DFT results

Formula  Case  Functional  Remark  Result
a-In–Ga–Zn–O with cation ratio In:Ga:Zn = 1:3:6  O atom (bonded to 1 In, 1 Ga and 1 Zn; 3.93 Å from the defect) at interstitial H (charge -1; as H on metal; nearest metals In at 1.8 Å, Zn at 1.9 Å, Zn at 2.5 Å, Zn at 3.0 Å and Zn at 3.0 Å)  HSE06 on r2SCAN geometries  such values missed their lab check; a learned potential made the glass; usually not the lowest form at this charge  ¹⁷O quadrupolar coupling constant C_Q 3.89 MHz
a-InGaO (In:Ga = 1:2)  O atom (bonded to 1 In and 2 Ga; to 2 In and 2 Ga without the defect; 3.73 Å from the defect) at an O vacancy (charge +2; the missing O was bonded to 3 In and 1 Ga; nearest metals In at 2.3 Å, In at 2.3 Å, Ga at 2.5 Å, In at 2.9 Å and Ga at 3.6 Å)  r2SCAN  such values missed their lab check; a learned potential made the glass; includes a lasting rearrangement of the glass  ¹⁷O quadrupolar coupling constant C_Q 5.84 MHz; quadrupolar asymmetry 0.21
amorphous Ga-Zn oxide (Ga:Zn = 2:1)  O atom (bonded to 3 Ga; 3.72 Å from the defect) at interstitial H (charge +1; as a hydroxyl; nearest metals Ga at 2.4 Å, Zn at 2.5 Å, Ga at 2.6 Å, Ga at 3.0 Å and Ga at 3.1 Å)  r2SCAN  such values missed their lab check; a learned potential made the glass  ¹⁷O quadrupolar coupling constant C_Q 6.14 MHz; quadrupolar asymmetry 0.69
a-GaZnO (Ga:Zn = 1:5)  O atom (bonded to 4 Zn at 1.89 to 2.34 Å), melt-quench model no. 3, without defects  HSE06 on r2SCAN geometries  such values missed their lab check; a learned potential made the glass  ¹⁷O quadrupolar coupling constant C_Q 1.99 MHz
Ga₂O₃ (amorphous)  O atom (bonded to 3 Ga; 3.68 Å from the defect) at interstitial H (charge +1; as a hydroxyl; nearest metals Ga at 2.4 Å, Ga at 2.4 Å, Ga at 2.8 Å, Ga at 3.0 Å and Ga at 3.3 Å)  r2SCAN  such values missed their lab check; a learned potential made the glass  ¹⁷O quadrupolar coupling constant C_Q 5.92 MHz; quadrupolar asymmetry 0.44
a-InZnO (In:Zn = 1:1)  O atom (bonded to 1 In and 3 Zn at 1.97 to 2.11 Å), melt-quench model no. 6, without defects  r2SCAN  such values missed their lab check; a learned potential made the glass; the sign means little, as η is near 1  ¹⁷O quadrupolar coupling constant C_Q 2.37 MHz; quadrupolar asymmetry 0.99
a-In–Ga–Zn–O with cation ratio In:Ga:Zn = 3:2:1  O atom (bonded to 2 In and 2 Ga; 3.70 Å from the defect) at interstitial H (charge -1; as H on metal; nearest metals In at 1.8 Å, In at 1.9 Å, Zn at 3.0 Å, In at 3.2 Å and Ga at 3.2 Å)  r2SCAN  such values missed their lab check; a learned potential made the glass; usually not the lowest form at this charge; includes a lasting rearrangement of the glass; the sign means little, as η is near 1  ¹⁷O quadrupolar coupling constant C_Q 2.52 MHz; quadrupolar asymmetry 0.95
a-InZnO (In:Zn = 1:2)  O atom (bonded to 3 In; 3.74 Å from the defect) at interstitial H (charge -1; as H on metal; nearest metals Zn at 1.9 Å, In at 1.9 Å, Zn at 1.9 Å, Zn at 3.2 Å and Zn at 3.2 Å)  r2SCAN  such values missed their lab check; a learned potential made the glass; usually not the lowest form at this charge; includes a lasting rearrangement of the glass  ¹⁷O quadrupolar coupling constant C_Q 4.25 MHz; quadrupolar asymmetry 0.54
a-GaZnO (Ga:Zn = 5:1)  O atom (bonded to 3 Ga; 3.12 Å from the defect) at an O vacancy holding one H (charge +1; as H on metal; the missing O was bonded to 3 Ga; nearest metals Ga at 1.6 Å, Ga at 2.0 Å, Ga at 3.0 Å, Ga at 3.1 Å and Zn at 3.3 Å)  LAK on r2SCAN geometries  such values missed their lab check; a learned potential made the glass; includes a lasting rearrangement of the glass  ¹⁷O quadrupolar coupling constant C_Q 5.81 MHz
amorphous In-Zn oxide (In:Zn = 1:5)  O atom (bonded to 4 Zn at 1.91 to 2.05 Å), defect-free, quenched sample 4  HSE06 on r2SCAN geometries  such values missed their lab check; a learned potential made the glass  ¹⁷O quadrupolar coupling constant C_Q 1.86 MHz
InGaZnO₄ (amorphous)  O atom (bonded to 1 Ga and 3 Zn; 3.96 Å from the defect) at an O vacancy holding one H (charge -1; as H on metal; the missing O was bonded to 1 Ga and 3 Zn; nearest metals Zn at 1.6 Å, Zn at 1.8 Å, Ga at 1.9 Å, Zn at 2.0 Å and In at 3.4 Å)  HSE06 on r2SCAN geometries  such values missed their lab check; a learned potential made the glass; metals trap two of the electrons, and in HSE06 such forms are almost never as stable as charge +1  ¹⁷O quadrupolar coupling constant C_Q -2.88 MHz
a-In–Ga–Zn–O with cation ratio In:Ga:Zn = 5:1:3  O atom (bonded to 1 In, 1 Ga and 2 Zn; 3.62 Å from the defect) at interstitial H (charge +1; as a hydroxyl; nearest metals Zn at 2.3 Å, Zn at 2.4 Å, Zn at 2.6 Å, In at 2.8 Å and Zn at 3.0 Å)  r2SCAN  such values missed their lab check; a learned potential made the glass  ¹⁷O quadrupolar coupling constant C_Q -3.99 MHz; quadrupolar asymmetry 0.27
a-InZnO (In:Zn = 1:3)  O atom (bonded to 1 In and 3 Zn; 3.63 Å from the defect) at interstitial H (charge +1; as a hydroxyl; nearest metals Zn at 2.4 Å, Zn at 2.5 Å, In at 2.6 Å, In at 2.9 Å and Zn at 2.9 Å)  r2SCAN  such values missed their lab check; a learned potential made the glass; includes a lasting rearrangement of the glass; the sign means little, as η is near 1  ¹⁷O quadrupolar coupling constant C_Q 3.39 MHz; quadrupolar asymmetry 0.90
a-In–Ga–Zn–O with cation ratio In:Ga:Zn = 2:3:1  O atom (bonded to 2 In and 2 Zn; 3.14 Å from the defect) at an O vacancy with one H 2.5 Å away (charge -1; as H on metal; the missing O was bonded to 2 Ga and 1 Zn; the metals nearest to the vacant site are Ga at 1.4 Å, Zn at 1.6 Å, Ga at 2.9 Å, Ga at 3.4 Å and Zn at 3.4 Å)  LAK on r2SCAN geometries  such values missed their lab check; a learned potential made the glass; metals trap two of the electrons, and in HSE06 such forms are almost never as stable as charge +1  ¹⁷O quadrupolar coupling constant C_Q -2.15 MHz
a-InZnO (In:Zn = 5:1)  O atom (bonded to 3 In and 1 Zn; 2.79 Å from the defect) at interstitial H (charge -1; as H on metal; nearest metals In at 1.8 Å, Zn at 1.9 Å, In at 2.8 Å, Zn at 2.9 Å and In at 2.9 Å)  LAK on r2SCAN geometries  such values missed their lab check; a learned potential made the glass; usually not the lowest form at this charge; the sign means little, as η is near 1  ¹⁷O quadrupolar coupling constant C_Q 1.99 MHz
a-In–Ga–Zn–O with cation ratio In:Ga:Zn = 2:1:1  O atom (bonded to 2 In, 1 Ga and 1 Zn; 3.98 Å from the defect) at interstitial H (charge +1; as a hydroxyl; nearest metals Zn at 2.5 Å, In at 2.6 Å, Zn at 2.7 Å, Ga at 2.9 Å and Zn at 2.9 Å)  r2SCAN  such values missed their lab check; a learned potential made the glass; includes a lasting rearrangement of the glass  ¹⁷O quadrupolar coupling constant C_Q 2.70 MHz; quadrupolar asymmetry 0.20
a-InGaO (In:Ga = 1:5)  O atom (bonded to 2 In and 2 Ga at 1.91 to 2.23 Å), melt-quench model no. 3, without defects  r2SCAN  such values missed their lab check; a learned potential made the glass  ¹⁷O quadrupolar coupling constant C_Q -3.03 MHz; quadrupolar asymmetry 0.82
a-In–Ga–Zn–O with cation ratio In:Ga:Zn = 2:1:3  O atom (bonded to 1 In, 1 Ga and 1 Zn; 3.30 Å from the defect) at interstitial H (charge -1; as a hydroxyl; nearest metals Zn at 2.5 Å, Zn at 2.6 Å, Zn at 2.6 Å, Ga at 2.7 Å and In at 2.7 Å)  r2SCAN  such values missed their lab check; a learned potential made the glass; it may ionize in a larger cell; metals trap two of the electrons, and in HSE06 such forms are almost never as stable as charge +1  ¹⁷O quadrupolar coupling constant C_Q 4.72 MHz; quadrupolar asymmetry 0.73
amorphous Ga-Zn oxide (Ga:Zn = 1:2)  O atom (bonded to 1 Ga and 2 Zn at 1.81 to 1.92 Å), defect-free, quenched sample 6  HSE06 on r2SCAN geometries  such values missed their lab check; a learned potential made the glass  ¹⁷O quadrupolar coupling constant C_Q 5.83 MHz
amorphous In-Ga-Zn oxide (In:Ga:Zn = 3:1:1)  O atom (bonded to 3 In and 1 Ga; 2.60 Å from the defect) at an O vacancy with one H 2.8 Å away (charge -1; as H on metal; the missing O was bonded to 3 In and 1 Ga; the metals nearest to the vacant site are Ga at 1.4 Å, In at 2.0 Å, In at 2.5 Å, In at 3.6 Å and Ga at 3.9 Å)  LAK on r2SCAN geometries  such values missed their lab check; a learned potential made the glass; metals trap two of the electrons, and in HSE06 such forms are almost never as stable as charge +1  ¹⁷O quadrupolar coupling constant C_Q -2.56 MHz
In₂O₃ (amorphous)  O atom (bonded to 4 In at 2.12 to 2.35 Å), melt-quench model no. 7, without defects  r2SCAN  such values missed their lab check; a learned potential made the glass  ¹⁷O quadrupolar coupling constant C_Q 1.09 MHz; quadrupolar asymmetry 0.62
a-In–Ga–Zn–O with cation ratio In:Ga:Zn = 1:4:1  O atom (bonded to 1 In and 2 Ga at 1.86 to 2.11 Å), melt-quench model no. 6, without defects  r2SCAN  such values missed their lab check; a learned potential made the glass  ¹⁷O quadrupolar coupling constant C_Q 5.78 MHz; quadrupolar asymmetry 0.13
a-InGaO (In:Ga = 2:1)  O atom (bonded to 2 In and 2 Ga; 2.67 Å from the defect) at an O vacancy (charge 0; the missing O was bonded to 2 In and 1 Ga; nearest metals Ga at 1.6 Å, In at 2.0 Å, In at 2.6 Å, In at 3.1 Å and In at 3.4 Å)  LAK on r2SCAN geometries  such values missed their lab check; a learned potential made the glass; the sign means little, as η is near 1  ¹⁷O quadrupolar coupling constant C_Q 1.96 MHz
a-InGaO (In:Ga = 3:1)  O atom (bonded to 4 In; 3.28 Å from the defect) at an O vacancy holding one H (charge +1; as H on metal; the missing O was bonded to 3 In and 1 Ga; nearest metals In at 2.0 Å, In at 2.1 Å, Ga at 2.1 Å, In at 2.7 Å and Ga at 3.7 Å)  HSE06 on r2SCAN geometries  such values missed their lab check; a learned potential made the glass  ¹⁷O quadrupolar coupling constant C_Q -3.48 MHz
a-In–Ga–Zn–O with cation ratio In:Ga:Zn = 2:1:2  O atom (bonded to 3 In and 1 Ga at 2.10 to 2.37 Å), melt-quench model no. 7, without defects  HSE06 on r2SCAN geometries  such values missed their lab check; a learned potential made the glass  ¹⁷O quadrupolar coupling constant C_Q -1.72 MHz
amorphous In-Ga-Zn oxide (In:Ga:Zn = 1:1:2)  O atom (bonded to 1 Ga and 2 Zn; 2.84 Å from the defect) at an O vacancy holding two H (charge 0; as two H on metals; the missing O was bonded to 1 Ga and 2 Zn; nearest metals Ga at 1.9 Å, Zn at 1.9 Å, Zn at 2.1 Å, Zn at 3.1 Å and Ga at 3.3 Å)  LAK on r2SCAN geometries  such values missed their lab check; a learned potential made the glass  ¹⁷O quadrupolar coupling constant C_Q -2.47 MHz
a-In–Ga–Zn–O with cation ratio In:Ga:Zn = 1:3:2  O atom (bonded to 1 In, 1 Ga and 1 Zn; 2.35 Å from the defect) at an O vacancy holding one H (charge -1; as H on metal; the missing O was bonded to 2 Ga and 1 Zn; nearest metals Ga at 1.6 Å, Zn at 1.7 Å, Ga at 1.9 Å, Ga at 2.9 Å and Zn at 3.4 Å)  LAK on r2SCAN geometries  such values missed their lab check; a learned potential made the glass; it may ionize in a larger cell; metals trap two of the electrons, and in HSE06 such forms are almost never as stable as charge +1  ¹⁷O quadrupolar coupling constant C_Q 5.14 MHz
amorphous Ga-Zn oxide (Ga:Zn = 1:1)  O atom (bonded to 1 Ga and 3 Zn; 3.99 Å from the defect) at an O vacancy holding one H (charge -1; as H on metal; the missing O was bonded to 1 Ga and 2 Zn; nearest metals Zn at 1.5 Å, Zn at 2.1 Å, Ga at 2.7 Å, Ga at 2.9 Å and Ga at 3.4 Å)  r2SCAN  such values missed their lab check; a learned potential made the glass; metals trap two of the electrons  ¹⁷O quadrupolar coupling constant C_Q 4.15 MHz; quadrupolar asymmetry 0.51
amorphous In-Ga-Zn oxide (In:Ga:Zn = 1:1:4)  O atom (bonded to 1 In, 1 Ga and 1 Zn; 3.87 Å from the defect) at interstitial H (charge -1; as H on metal; nearest metals Zn at 1.6 Å, Ga at 2.2 Å, Ga at 2.6 Å, Ga at 3.0 Å and Zn at 3.1 Å)  HSE06 on r2SCAN geometries  such values missed their lab check; a learned potential made the glass; usually not the lowest form at this charge; includes a lasting rearrangement of the glass  ¹⁷O quadrupolar coupling constant C_Q 4.71 MHz
a-InZnO (In:Zn = 2:1)  O atom (bonded to 2 In and 2 Zn at 1.92 to 2.21 Å), melt-quench model no. 3, without defects  r2SCAN  such values missed their lab check; a learned potential made the glass  ¹⁷O quadrupolar coupling constant C_Q 1.61 MHz; quadrupolar asymmetry 0.88
a-In–Ga–Zn–O with cation ratio In:Ga:Zn = 4:1:1  O atom (bonded to 4 In; 2.68 Å from the defect) at an O vacancy (charge 0; the missing O was bonded to 4 In; nearest metals In at 2.0 Å, In at 2.1 Å, In at 2.5 Å, In at 2.7 Å and Ga at 3.4 Å)  r2SCAN  such values missed their lab check; a learned potential made the glass  ¹⁷O quadrupolar coupling constant C_Q -3.19 MHz; quadrupolar asymmetry 0.54